When the reaction Cl* + H* → HCl(g) (recombinative desorption) at the two atoms of one dimer (Ga-Cl and P-H) on otherwise clean GaP(001) 2×4 surface with mixed dimers (2.36 nm² supercell) is calculated with r²SCAN+rVV10, the μ_after − μ_before for the surface in this step (per cell, outward component, without any gaseous product) is 0.42 e Å. When aqueous hydrolytic cleavage of Si-N in SiF2-NH within the SiF2NH(SiH2NH)3 ring, a model for silicon nitride (3 additional explicit water molecules, pure water, associative mechanism) is calculated with ωB97M-V/C-PCM//B3LYP-D4 (remark: this method missed its lab check; ωB97M-V's Si-N barriers are far below those from measured etch rates), the Gibbs free energy barrier at 25 °C (largest rise from the reactants or any preceding minimum) is 45.7 kJ/mol and the log10 of the Eyring rate constant per bond (s⁻¹) in pure water at 25 °C is 4.8. We ran r²SCAN molecular dynamics on the recoil ejection of HfS from the surface of S-substituted monoclinic HfO2(-111) (3.1 S/nm² on O sites, starting from the bare surface) (one trajectory at a recoil energy of 17.27 eV, collective outward-normal kick to HfS including bridging ligands, 4 Hf-O, 1 Hf-S and 1 S-Hf surface bonds, Hf 1.48 Å below the highest atom, 1.31 nm² cell, 0 K, departing species defined as the kicked atoms and any ligands hanging on them, excluding any that split off) (remark: may be off, as the trajectory didn't conserve energy well) and found that its force opposing the fragment's departure at 14.43 fs is 5.54 eV/Å, its force opposing the fragment's departure at 29.12 fs is 5.23 eV/Å, its force opposing the fragment's departure at 42.4 fs is 4.75 eV/Å, its force opposing the fragment's departure at 60.1 fs is 4.79 eV/Å, its force opposing the fragment's departure at 80.83 fs is 4.49 eV/Å and its force opposing the fragment's departure at 107.83 fs is 4.27 eV/Å. We ran DFT-r2SCAN on the 15 non-hydroxyl O atoms (those within 4 Å of the defect) at interstitial H (charge -1; as a hydroxyl; nearest metals Ga at 2.4 Å, Ga at 2.5 Å, Ga at 2.7 Å, Ga at 3.3 Å and Ga at 3.3 Å) in amorphous Ga2O3 (remark: not checked against measurements; a learned potential made the glass; metals trap two of the electrons; includes a lasting rearrangement of the glass; without the cell's charged background, about 0.2 eV higher per unit of positive charge) and found that its initial-state contribution to the mean oxygen 1s binding-energy shift from the same atoms in the absence of the defect is -0.19 eV. We ran one-shot HSE06 on r²SCAN+rVV10 orbitals and geometries on a freestanding (011)-oriented Hf0.5Zr0.5O2 thin film 8 cation layers thick, cut from the ferroelectric orthorhombic Pca2_1 phase (P along c, Hf and Zr in alternate planes, biaxial strain -3%, 1 OH⁻ on the positive polar surface and 1 H⁺ on the negative polar surface per 35 Å² cell) (remark: not checked against measurements; it may have no barrier to the lower form; only metastable) and found that its specific surface energy (mean of both faces, relative to the equally strained crystal and free H2O at 0 K) is 1.03 J/m² and its energy relative to unstrained bulk monoclinic (P21/c) phase and free H2O at 0 K is 425.3 meV per cation. We ran DFT-r2SCAN on a carbon dopant on a silicon site next to a germanium dopant on a silicon site in beta-Si3N4 (P63/m) (spin state with total moment 0 μB for defect charge -2 and 1 μB for defect charge -3, metastable form of the defect at charge -2) (remark: one charge is never the lowest (negative U); such values missed their lab check) and found that its E(q = -2, R_eq of q = -3) − E(q = -2, R_eq of q = -2) is 1.42 eV. We ran DFT-r2SCAN on the (100) surface plane of ZnTe (F-43m) (slab: 18.3 Å, cut: stepped, 2D cell: 6.12 Å × 6.12 Å) (remark: the clean faces are a reconstruction, which may need heat to form; may depend on the slab's thickness; may be a surface state) and found that its ionisation potential (vacuum level minus highest occupied level) is 5.32 eV. When SiH(CH3)3 + H2 → SiH2(CH3)2 + CH4 (gas-phase protonolysis) is calculated with ωB97X-D3(BJ), the entropy of reaction at 298 K and 1 bar is 22.2 J/(mol K) and the zero-point energy correction to the reaction enthalpy is 15.5 kJ/mol. We ran rev-vdW-DF2 on Sc(Me-amd)3 adsorbed on Al/Sc-terminated Al3Sc(111) precovered with 15.3 Al per nm² (2.03 nm² cell, Me-amd: N,N'-dimethylacetamidinate) (remark: the surface itself rearranges; the layer rearranges into a higher form than its reference, and a lower one may exist) and found that its shortest adsorbate-to-substrate Sc–Al bond distance is 3.19 Å, its shortest adsorbate-to-substrate N–Al bond distance is 1.96 Å, its maximum Sc–N bond distance in the adsorbate is 2.52 Å, its maximum C–N bond distance in the adsorbate is 1.47 Å, its maximum Sc–C bond distance in the adsorbate is 2.73 Å and its largest C-C bond length inside the adsorbate is 1.51 Å. We ran harmonic transition-state theory on rev-vdW-DF2 on the reaction Ir(C2H4)2(Cp)* → Ir(C2H4)(Cp)* + C2H4* on Ir(211) precovered with 7.7 NH per nm² (surface cell area 1.82 nm²) (remark: this method missed its lab check on clean surfaces' barriers; an adsorbate's ring lies on the surface, and has nearly left its metal; the barrier may be too high, as the path starts above the reactants' lowest state; DFT didn't follow the whole path; may be too fast, as any rise to the separated fragments isn't counted) and found that its log10 of the forward rate coefficient in s⁻¹ at 200 °C is 8.0, its log10 of the forward rate coefficient in s⁻¹ at 300 °C is 8.9 and its log10 of the forward rate coefficient in s⁻¹ at 400 °C is 9.5. We ran HSE06 on r²SCAN geometries on P-site N in the core of the 30° P-core Shockley partial in InP (F-43m) (Burgers vector 1/6⟨112⟩, line along ⟨110⟩, glide plane (111), core structure: glide set, with its core atoms paired along the line, one defect per 16.7 Å of line) (remark: the same calculation in r2SCAN missed its lab check in Si) and found that its binding energy to the dislocation (positive = attractive) at a Fermi level 0.55 eV above the VBM is 0.52 eV and its binding energy to the dislocation (positive = attractive) at a Fermi level 1.29 eV above the VBM is 0.53 eV. When the band of the Al-O stretch of O bonded to Al, C and two Mo (mixed with the rock of CH3 bonded to C; skeletal bend at Mo bonded to Al, 10 Mo and O; the lower in wavenumber of 2 such; one mode per cell) at the reacting site after the step AlMe2(OiPr) → AlMe(OiPr)* + Me* on uncovered (110) face of molybdenum (cell area 1.1 nm²) is calculated with r²SCAN+rVV10 (remark: the product may have lower forms), the average length of the stretching bonds is 1.867 Å, the Cartesian spring constant between the bonded atoms along the internuclear axis is 7.9 eV/Å² and the portion of the band attributable to the stated motion is 28 %.